An I atom (in H2ISi; bonded to Si; accepting 2 H bonds from O) of reacted SiH2I2 (split into H2ISi (on O) and I (on Ti)) on (001)-oriented anatase TiO2 after surface hydroxylation (4.7 × 10¹⁴ terminal OH groups/cm²) (surface coverage 0.78 nm⁻²) was studied in r2SCAN ΔSCF on r2SCAN+rVV10 geometries (remark: its lab check passed, but had no case like this; the real surface's full reconstruction is left out; other products may be lower), where its I 3d5/2 BE (vs. E_vac of the adsorbate-free surface, one-point calibration to experiment) equals 625.39 eV.
An I atom (bonded to 2 Hf of the surface) of reacted TiI4 (split into I3Ti (on Hf and O) and I (on Hf)) on clean monoclinic HfO2(-111) surface (surface coverage 0.76 nm⁻²) was studied in r2SCAN ΔSCF on r2SCAN+rVV10 geometries (remark: its lab check passed, but had no case like this; other products may be lower), where its I 3d5/2 BE (vs. E_vac of the adsorbate-free surface, one-point calibration to experiment) equals 624.04 eV.